Calculated properties

compound; case; theory; remark; result
Ga2O3 with an amorphous structure; "Ga atom (bonded to 5 O; 2.72 Å from the defect) at interstitial H (charge +1; as a hydroxyl; nearest metals Ga at 2.4 Å, Ga at 2.4 Å, Ga at 2.7 Å, Ga at 2.7 Å and Ga at 2.7 Å)"; LAK on r2SCAN geometries; "such values missed their lab check; a learned potential made the glass"; C_Q(⁷¹Ga) 16.2 MHz
InGaZnO4 with an amorphous structure; Ga atom (bonded to 4 O at 1.84 to 1.85 Å), defect-free, quenched sample 2; HSE06 on r2SCAN geometries; "such values missed their lab check; a learned potential made the glass"; C_Q(⁷¹Ga) 11.6 MHz
a-In–Ga–Zn–O with cation ratio In:Ga:Zn = 1:3:2; "Ga atom (bonded to 4 O; 3.16 Å from the defect) at an O vacancy holding one H (charge -1; as H on metal; the missing O was bonded to 1 Ga and 3 Zn; nearest metals Ga at 1.6 Å, Zn at 1.6 Å, Ga at 2.0 Å, Ga at 3.2 Å and Ga at 3.3 Å)"; r²SCAN; "such values missed their lab check; a learned potential made the glass; it may ionize in a larger cell; metals trap two of the electrons, and in HSE06 such forms are almost never as stable as charge +1; the sign means little, as η is near 1"; "C_Q(⁷¹Ga) -9.8 MHz; quadrupolar asymmetry parameter ηQ 0.91"
amorphous Ga-Zn oxide (Ga:Zn = 5:1); "Ga atom (bonded to 4 O; 3.34 Å from the defect) at an O vacancy (charge +2; the missing O was bonded to 2 Ga and 2 Zn; nearest metals Ga at 2.2 Å, Ga at 2.4 Å, Zn at 2.5 Å, Zn at 2.7 Å and Ga at 3.0 Å)"; HSE06 on r2SCAN geometries; "such values missed their lab check; a learned potential made the glass; includes a lasting rearrangement of the glass"; C_Q(⁷¹Ga) 16.0 MHz
a-In–Ga–Zn–O with cation ratio In:Ga:Zn = 2:2:1; "Ga atom (bonded to 4 O; 3.51 Å from the defect) at interstitial H (charge +1; as a hydroxyl; nearest metals Ga at 2.3 Å, Zn at 2.6 Å, Ga at 2.9 Å, In at 3.1 Å and Ga at 3.2 Å)"; LAK on r2SCAN geometries; "such values missed their lab check; a learned potential made the glass; includes a lasting rearrangement of the glass"; C_Q(⁷¹Ga) -17.0 MHz
amorphous Ga-Zn oxide (Ga:Zn = 2:1); "Ga atom (with a share of the trapped electrons; neighbours O at 1.86, 1.91, 2.05 and 2.08 Å; nearest metal Zn at 2.35 Å; 1.82 Å from the defect) at an O vacancy (charge 0; the missing O was bonded to 1 Ga and 2 Zn; nearest metals Zn at 1.3 Å, Ga at 1.8 Å, Zn at 2.8 Å, Ga at 3.0 Å and Zn at 3.1 Å)"; LAK on r2SCAN geometries; "such values missed their lab check; a learned potential made the glass; includes a lasting rearrangement of the glass; the sign means little, as η is near 1"; "C_Q(⁷¹Ga) -16.3 MHz; quadrupolar asymmetry parameter ηQ 0.90"